Computed values

The (10-10) surface of ZrPtSi (P-62m) (3.8 Å film) was studied in GGA-PBEsol, where its surface energy σ equals 2.3 J/m².
A (110) slab of Ir3PtGa4 (P4/mmm, tetragonal) (6.2 Å thick layer) was studied in GGA-PBEsol, where its surface energy σ equals 1.7 J/m².